Computed values

Formula	Space group	System	Method	Remark	Result
monoclinic GeSi₃TaTi	C2	(100) surface plane, d_slab = 4.2 Å	GGA-PBEsol	-	work function 4.41 eV
Hf3Zr2S3Se7	P3m1	Br substituting for S (site 3 of 3), 1 in 9	r2SCAN+D3(BJ)	doubtful: the moment doesn't fit the electron count, so bands are partly filled on this k-mesh	net spin moment of the cell 0.504 μB; largest spin moment on one atom 0.064 μB